Computed values

r2SCAN predicts that MnPd₂ [Pnma, No. 62] has a relative change in cell parameter a (%) for a relative volume change of 1% of 0.32, a percent change in lattice parameter b per 1% change in volume of 0.37 and a relative change in cell parameter c (%) for a relative volume change of 1% of 0.31. r²SCAN+rVV10 gives SrCl₂·2H₂O [C2/c, No. 15] a relative change in cell parameter a (%) for a relative volume change of 1% of 0.73, a percent change in lattice parameter b per 1% change in volume of 0.24 and a relative change in cell parameter c (%) for a relative volume change of 1% of 0.15. r2SCAN gives ordered W₀.₈₇₅Mo₀.₁₂₅ [R-3m, No. 166] a relative change in cell parameter a (%) for a relative volume change of 1% of 0.34 and a relative change in cell parameter c (%) for a relative volume change of 1% of 0.33. r²SCAN+U predicts that rutile NiF2 [P42/mnm] has a relative change in cell parameter a (%) for a relative volume change of 1% of 0.39 and a relative change in cell parameter c (%) for a relative volume change of 1% of 0.22.